Simulation summary

optB88-vdW//r²SCAN+rVV10 run on amino-functionalized HfO2(001) (monoclinic phase, μ-NH2 coverage 3.8/nm², μ-OH coverage 3.8/nm²), (dimethylamino)trimethylsilane adsorbed, 1.06 nm² supercell (remark: not checked against measurements; the slab has a lower form) finished: E_ads of the molecule (negative = bound) = -0.81 eV
r²SCAN run on amorphous oxide with a metal composition of In:Ga:Zn = 5:1:3, In atom (bonded to 5 O; 3.59 Å from the defect) at an O vacancy holding two H (charge 0; as two H on metals; the missing O was bonded to 3 In and 1 Zn; nearest metals In at 2.0 Å, In at 2.5 Å, Zn at 2.5 Å, In at 2.7 Å and In at 2.8 Å) (remark: not checked against measurements; a learned potential made the glass; includes a lasting rearrangement of the glass; with the core hole its sign may differ) finished: initial-state indium 1s core-electron binding energy minus its mean value in the film without defects = 0.36 eV, In 1s BE shift (initial state only, same atom, defective minus pristine) = 0.17 eV
rev-vdW-DF2 run on Co(0001) with adsorbed CH3C(CH)N finished: shortest C-Co distance (adsorbate C, surface Co) = 1.94 angstrom, shortest N-Co distance (adsorbate N, surface Co) = 1.85 angstrom, maximum C-H bond length within the adsorbate = 1.11 angstrom, length of the longest C-C bond within the adsorbed species = 1.50 angstrom, intramolecular C–N bond length of the adsorbed species = 1.38 angstrom
B2GP-PLYP-D3(BJ)//ωB97X-D3(BJ) run on the gas-phase ion-pair formation e⁻ + ReOF3 → ReOF2⁺ + F⁻ + e⁻ (remark: not checked against measurements; a ground state's spin is unsure) finished: E_th (thermochemical, 0 K) = 10.40 eV